- Hf6S6Te5Se [P31m]: PET-OMAD-S (machine-learned potential) (remark: doubtful: it includes the strain energy of another functional's geometry) energy of formation -1.24 eV/atom